First-principles data

compound; symmetry; system; theory; result
ScGaO3; Cm; on the lattice of ScAlO3; DFT (r2SCAN); "mean distance to the nearest neighbour 1.920 Å; mean distance from the Ga site to its first shell of neighbours 1.946 Å"
NiPt3Ge2Si2; Pm; +1.6% biaxial (010) strain at constant perpendicular cell length; DFT (PBE); "mean distance to the nearest neighbour 2.427 Å; shortest distance from Ge to its first shell of neighbours 2.464 Å; longest distance from Ge to its first shell of neighbours 2.914 Å"